Computed values

[r²SCAN+rVV10] α-cristobalite SiO2(101) with 2.4 OSiMe3 and 2.4 OH per nm², etch step (*O)Si(CH3)3 + HCl(g) → *OH + SiCl(CH3)3(g) (HCl breaking the last Si-O back bond), 1.63 nm² cell: zero-point energy contribution to the activation energy from the adsorbed state = 0.05 eV, ΔZPE of the transition state relative to the separated reactants = 0.10 eV, zero-point vibrational energy correction to the adsorption energy before reaction = 0.06 eV, ΔE_ZPE for the reaction, from isolated reactants to isolated products = 0.07 eV
[r²SCAN+rVV10] Si(001)-(2×1) with SB steps lacking rebonded edge atoms and H passivation away from the reaction site, reaction Si2H6(g) → Si2H5* + H* (dissociative adsorption) at two neighbouring atoms of a step's edge (bare Si and bare Si), in-plane supercell area 4.73 nm² (remark: its electronic state is in doubt): ZPE contribution to the surface reaction barrier Ea, referenced to the adsorbed reactant = -0.05 eV, ZPE(TS) − ZPE(separated reactants) = -0.02 eV
[r²SCAN+rVV10] otherwise H-passivated Si(001)-2×1 surface, reaction SnH3* + H* → SnH2* + H2(g) (elimination from an adsorbed fragment; the group's H leaves with the other site's H) at neighbouring atoms of two dimers in one row (Ge-SnH3 and Ge-H), in-plane supercell area 2.36 nm²: ZPE correction to the barrier = -0.09 eV